First-principles data

HSE06 on r2SCAN geometries gives a Zn atom (neighbours O at 1.93, 1.97 and 2.00 Å; H at 1.68 Å; nearest metal Zn at 2.77 Å; 1.68 Å from the defect) at an O vacancy holding one H (charge +1; as H on metal; the missing O was bonded to 1 In and 2 Zn; nearest metals Zn at 1.7 Å, Zn at 1.9 Å, In at 2.2 Å, Zn at 3.3 Å and Zn at 3.5 Å) in a-InZnO (In:Zn = 1:1) (remark: such values missed their lab check; a learned potential made the glass) a quadrupole coupling C_Q of ⁶⁷Zn of 17.3 MHz and a field-gradient asymmetry η of 0.52.
LAK on r2SCAN geometries gives a Zn atom (bonded to 4 O; 2.50 Å from the defect) at interstitial H (charge -1; as a hydroxyl; nearest metals Ga at 2.4 Å, Zn at 2.5 Å, Zn at 2.5 Å, Zn at 2.7 Å and Zn at 2.7 Å) in amorphous Ga-Zn oxide (Ga:Zn = 1:2) (remark: such values missed their lab check; a learned potential made the glass; metals trap two of the electrons, and in HSE06 such forms are almost never as stable as charge +1; includes a lasting rearrangement of the glass) a quadrupole coupling C_Q of ⁶⁷Zn of 15.2 MHz.
r2SCAN predicts that a Zn atom (bonded to 5 O at 2.01 to 2.18 Å) in a-InZnO (In:Zn = 1:5) (defect-free, quenched sample 4) (remark: such values missed their lab check; a learned potential made the glass) has a quadrupole coupling C_Q of ⁶⁷Zn of 15.2 MHz and a field-gradient asymmetry η of 0.63.
r2SCAN predicts that a Zn atom (bonded to 4 O; 3.90 Å from the defect) at an O vacancy (charge +2; the missing O was bonded to 1 Ga and 2 Zn; nearest metals Zn at 1.8 Å, Ga at 2.4 Å, Zn at 2.5 Å, Zn at 2.7 Å and Ga at 2.8 Å) in amorphous mixed oxide of indium, gallium and zinc in the atomic proportions 1:3:6 (remark: such values missed their lab check; a learned potential made the glass; includes a lasting rearrangement of the glass; the sign means little, as η is near 1) has a quadrupole coupling C_Q of ⁶⁷Zn of -18.2 MHz and a field-gradient asymmetry η of 0.98.
LAK on r2SCAN geometries gives a Zn atom (bonded to 4 O; 3.52 Å from the defect) at an O vacancy (charge +2; the missing O was bonded to 2 Ga and 1 Zn; nearest metals Ga at 1.9 Å, Zn at 2.2 Å, Zn at 3.3 Å, Zn at 3.5 Å and Zn at 3.5 Å) in a-GaZnO (Ga:Zn = 1:5) (remark: such values missed their lab check; a learned potential made the glass; includes a lasting rearrangement of the glass) a quadrupole coupling C_Q of ⁶⁷Zn of -6.4 MHz.
r2SCAN gives a Zn atom (bonded to 4 O; 3.76 Å from the defect) at interstitial H (charge -1; as H on metal; nearest metals Zn at 1.7 Å, In at 1.9 Å, Zn at 2.2 Å, Zn at 3.3 Å and Zn at 3.3 Å) in amorphous mixed oxide of indium, gallium and zinc in the atomic proportions 5:1:6 (remark: such values missed their lab check; a learned potential made the glass; usually not the lowest form at this charge) a quadrupole coupling C_Q of ⁶⁷Zn of 14.5 MHz and a field-gradient asymmetry η of 0.65.
LAK on r2SCAN geometries predicts that a Zn atom (bonded to 5 O; 3.65 Å from the defect) at an O vacancy with one H 2.8 Å away (charge -1; as H on metal; the missing O was bonded to 2 In, 1 Ga and 1 Zn; the metals nearest to the vacant site are In at 1.5 Å, In at 2.1 Å, Zn at 2.2 Å, Ga at 2.2 Å and Ga at 3.4 Å) in amorphous mixed oxide of indium, gallium and zinc in the atomic proportions 3:1:2 (remark: such values missed their lab check; a learned potential made the glass; metals trap two of the electrons, and in HSE06 such forms are almost never as stable as charge +1) has a quadrupole coupling C_Q of ⁶⁷Zn of -26.6 MHz.
HSE06 on r2SCAN geometries gives a Zn atom (neighbours O at 1.93 and 1.96 Å; H at 1.62 Å; nearest metal Ga at 2.65 Å; 1.59 Å from the defect) at an O vacancy with one H 2.4 Å away (charge -1; as H on metal; the missing O was bonded to 1 Ga and 2 Zn; the metals nearest to the vacant site are Zn at 1.5 Å, Ga at 1.6 Å, Zn at 1.6 Å, Zn at 3.5 Å and Ga at 3.6 Å) in amorphous InGaZnO4 of low density (5.24 g/cm³) (remark: such values missed their lab check; a learned potential made the glass; metals trap two of the electrons, and in HSE06 such forms are almost never as stable as charge +1) a quadrupole coupling C_Q of ⁶⁷Zn of 16.8 MHz and a field-gradient asymmetry η of 0.73.
LAK on r2SCAN geometries gives a Zn atom (bonded to 4 O; 3.58 Å from the defect) at an O vacancy (charge 0; the missing O was bonded to 2 In and 1 Zn; nearest metals Zn at 1.6 Å, In at 1.7 Å, In at 1.8 Å, In at 3.3 Å and Zn at 3.6 Å) in a-InZnO (In:Zn = 1:2) (remark: such values missed their lab check; a learned potential made the glass) a quadrupole coupling C_Q of ⁶⁷Zn of -18.2 MHz.
HSE06 on r2SCAN geometries gives a Zn atom (bonded to 4 O; 2.66 Å from the defect) at an O vacancy holding two H (charge 0; as two H on metals; the missing O was bonded to 4 In; nearest metals In at 2.2 Å, In at 2.3 Å, In at 2.4 Å, In at 2.8 Å and Zn at 3.0 Å) in amorphous mixed oxide of indium, gallium and zinc in the atomic proportions 2:1:3 (remark: such values missed their lab check; a learned potential made the glass; the sign means little, as η is near 1) a quadrupole coupling C_Q of ⁶⁷Zn of -25.4 MHz.
r2SCAN gives a Zn atom (neighbours O at 1.94, 1.98 and 2.08 Å; H at 1.66 Å; nearest metal Zn at 2.68 Å; 1.66 Å from the defect) at an O vacancy holding one H (charge +1; as H on metal; the missing O was bonded to 1 In and 2 Zn; nearest metals Zn at 1.9 Å, Zn at 1.9 Å, In at 2.8 Å, Ga at 3.2 Å and Ga at 3.4 Å) in amorphous In-Ga-Zn oxide (In:Ga:Zn = 1:1:2) (remark: such values missed their lab check; a learned potential made the glass) a quadrupole coupling C_Q of ⁶⁷Zn of 18.9 MHz and a field-gradient asymmetry η of 0.58.
LAK on r2SCAN geometries gives a Zn atom (bonded to 4 O; 3.96 Å from the defect) at an O vacancy (charge +2; the missing O was bonded to 1 In and 3 Zn; nearest metals Zn at 1.8 Å, Zn at 2.0 Å, Zn at 2.2 Å, In at 2.4 Å and Ga at 3.5 Å) in amorphous mixed oxide of indium, gallium and zinc in the atomic proportions 1:1:4 (remark: such values missed their lab check; a learned potential made the glass) a quadrupole coupling C_Q of ⁶⁷Zn of -18.0 MHz.